DFT results

HSE06 predicts that B1 calcium polonide has a calculated energy band gap of 2.07 eV.
the study of a defect in HSE06 (with r2SCAN+rVV10's lattice and size correction) predicts that H in an interstitial position (H_{i}) in alpha-molybdic anhydride has a distance of the deepest charge transition level from the closer band edge, calculated with HSE06 of 1.06 eV, a Hi donor depth below the CBM, calculated with the HSE06 hybrid functional of 1.06 eV and an E_f(H_i⁺, EF = E_VBM) from HSE06 referenced to H2(g) of -2.25 eV.